Calculated properties

VTi3C2P2 [No. 156], (11-20) surface plane, 6.2 Å film
functional: hybrid DFT (HSE06)
theoretical Eg: 0.00 eV